Crystal & Space group & Case & Method & Remark & Substitution energy [eV] \\
\hline
tetragonal Sr₃Ni₄Cu₄ & I4̄2m, no. 121 & Y_Sr defect, substituted fraction x = 1/9 & r2SCAN & - & -0.6 \\
tetragonal GaAl₃As₄ & I4̄2m, no. 121 & Hg_Al defect (site 1 of 2), substituted fraction x = 1/12 & PBEsol+D3(BJ) & doubtful: it includes the strain energy of another functional's geometry & 1.4 \\
α-MoB₂ & - & Al_Mo defect, substituted fraction x = 1/8 & r2SCAN+SOC & - & 0.5 \\
La4InTe3 & I4/mmm & Pb substituting for In, 1 in 4 & PET-MAD-S 1.6 (machine-learned potential) & - & -0.9 \\
UNi4Al & F-43m & Tl substituting for Al, 1 in 4 & r2SCAN & - & 1.5 \\
V3Mn4Si & R-3m & As substituting for Si, 1 in 4 & r2SCAN+rVV10 & doubtful: it includes the strain energy of another functional's geometry & 1.1 \\
tetragonal TiAu₂ & I4/mmm, no. 139 & W_Au defect, substituted fraction x = 1/18 & SevenNet-0 (machine-learned potential) & - & 1.1 \\
skippenite (Bi₂Se₂Te) & - & Cl_Te defect, substituted fraction x = 1/7 & HSE06+D3(BJ) & doubtful: it includes the strain energy of another functional's geometry & -0.4 \\
hexagonal CaIrO₃ & P6₃22, no. 182 & Rh_Ir defect, substituted fraction x = 1/6 & HSE06 & - & -0.6 \\
beta-PbO₂ & P4₂/mnm, no. 136 & Re_Pb defect, substituted fraction x = 1/8 & AM05 & doubtful: it includes the strain energy of another functional's geometry & -3.1 \\
tetragonal Mg₃La₄Ag & P4/mmm, no. 123 & Pd_Ag defect, substituted fraction x = 1/4 & PET-MAD-S 1.6 (machine-learned potential) & - & -0.9 \\
monoclinic LiSr₂SiO₄F & P2₁/m, no. 11 & Ga_Si defect, substituted fraction x = 1/4 & PBEsol & - & 6.3 \\
trigonal TiSn₃S₇Te & P3m1, no. 156 & Se_S defect (site 2 of 7), substituted fraction x = 1/21 & LDA & doubtful: it includes the strain energy of another functional's geometry & 0.3 \\
tetragonal Ba₄Rh₂Ag & I4̄2d, no. 122 & Au_Ag defect, substituted fraction x = 1/4 & PBEsol & - & -1.0 \\
Mg3CdSe4 & P-43m & Cu substituting for Cd, 1 in 8 & r2SCAN & - & 2.1 \\
NaIn2GaF6 & Fm-3m & Al substituting for Ga, 1 in 4 & PBEsol & - & -3.5 \\
TiNi2Te3 & P21/m & Hf substituting for Ti, 1 in 4 & r2SCAN+rVV10+SOC & doubtful: it includes the strain energy of another functional's geometry & -0.2 \\
Y2PdAg & Fm-3m & Au substituting for Ag, 1 in 8 & r2SCAN & - & -1.2 \\
monoclinic Ga₇P₅Sb₂ & Cm, no. 8 & In_Ga defect (site 3 of 7), substituted fraction x = 1/21 & r2SCAN+rVV10 & - & 0.1 \\
cubic MgCu₅ & F4̄3m, no. 216 & Zn_Mg defect, substituted fraction x = 1/4 & AM05 & doubtful: it includes the strain energy of another functional's geometry & 0.6 \\
BaYSe2F & P4/mmm & In substituting for Y, 1 in 8 & PBEsol & - & 4.5 \\
hexagonal Ti₆CoIn₂ & P6̄2m, no. 189 & Sn_In defect, substituted fraction x = 1/6 & PBEsol & - & -0.8 \\
D022 NbAl3 & I4/mmm & Co substituting for Al (site 2 of 2), 1 in 27 & r2SCAN+rVV10 & - & 1.2 \\
orthorhombic ZrNb₂VN₄ & Pmm2, no. 25 & W_Nb defect (site 1 of 2), substituted fraction x = 1/8 & OFR2 & doubtful: it includes the strain energy of another functional's geometry & 1.7 \\